DFT results

Q: What does r²SCAN give for the (112̄0) face of Bi₃O₃(AsO₄) [R3m]?
A: The ionization energy is 5.99 eV.

Q: What does HSE06 give for CsRbSiTe₃ [P1̄]?
A: The theoretical band gap is 1.92 eV.

Q: What does r2SCAN+U give for Rb₂CoSi₃O₉ [P1̄]?
A: The formation energy is -2.46 eV per atom.

Q: What does r2SCAN+U give for CrMoO₄ [I4₁md]?
A: The volume is 10.6 Å³ per atom.

Q: What does r2SCAN+rVV10 give for CsSc₆Zr₃Te₁₂ [P6̄2m]?
A: The density is 5.23 g/cm³, the energy above competing phases is 68 meV/atom, the cohesive energy is 4.67 eV/atom and the states at Fermi level is 0.65 per eV per atom.

Task: estimate the G0W0 with spin-orbit coupling result for Ag₂MgSiSe₃S [Cm].
Answer: theoretical band gap 2.20 eV

Task: estimate the r2SCAN+U result for PtWO4 [P42/m].
Answer: density 6.73 g/cm³ and energy above competing phases 199 meV/atom

Task: estimate the the study of a defect in HSE06 (with r2SCAN's lattice and size correction) result for a gallium-for-magnesium substitution in MgScReN₄ [Cmcm].
Answer: defect's deepest level by HSE06, from the nearer band edge 0.33 eV and Ga's donor level below the conduction-band bottom, by HSE06 0.33 eV